diamond cubic Si, neutral point defect F_i, 32-atom cell, from the pure elements by DFT (PBEsol) → energy of formation -1.6 eV
Si3 Ti3 V2 [P63/mcm], neutral point defect Va_V, 32-atom cell, from the pure elements by r2SCAN meta-GGA → energy of formation 2.9 eV
Zn2SiO4-II, neutral point defect Si_i, 28-atom cell, from the pure elements by DFT (PBE) (remark: doubtful: it includes the strain energy of another functional's geometry) → energy of formation 4.9 eV
C2 Ta1 Zr1 [R-3m], neutral point defect H_i, 28-atom cell, from the pure elements by SCAN (remark: doubtful: it includes the strain energy of another functional's geometry) → energy of formation 1.4 eV